Crystal	Space group	System	Method	Resistivity times mean free path, ρλ (along c) [10⁻¹⁶ Ω m²]
hexagonal Be	P6_3/mmc	at a pressure of 12 GPa	r2SCAN+rVV10	24.51